DFT results

| formula | space group | case | theory | remark | E_form [eV atom⁻¹] |
|---|---|---|---|---|---|
| CuHfGe2 | P4/nmm, no. 129 | - | r²SCAN+SOC | doubtful: it includes the strain energy of another functional's geometry | -0.41 |
| AuIn3 | Fm-3m, no. 225 | - | r²SCAN | - | 0.02 |
| Sn2Ni | Pnma, no. 62 | - | r²SCAN+rVV10 | - | -0.09 |
| ZnBi2F8 | C2/m | - | r²SCAN | - | -2.58 |
| In3AgPt2Y3 | P-62m, no. 189 | - | r²SCAN+rVV10+SOC | - | -0.94 |
| PbThI6 | P-31c, no. 163 | - | r²SCAN | - | -1.33 |
| HfTaNbTe6 | Cm | - | rev-vdW-DF2 | - | -0.51 |
| Pb2CaO2Cl2 | C2/m, no. 12 | freestanding sheet, 1 ML | HSE06 | doubtful: it includes the strain energy of another functional's geometry | -1.75 |
| KZrSe2F | P21/m | - | LDA | doubtful: it includes the strain energy of another functional's geometry | -2.07 |
| La3Ru2Cu4 | C2/m | - | optB88-vdW | - | -0.17 |
| Mo2W2VNbTa2 | Cmcm, no. 63 | - | PET-MAD-S 1.6 (machine-learned potential) | - | -0.08 |
| Sn3InAg | C2/m, no. 12 | - | r²SCAN+SOC | doubtful: it includes the strain energy of another functional's geometry | 0.15 |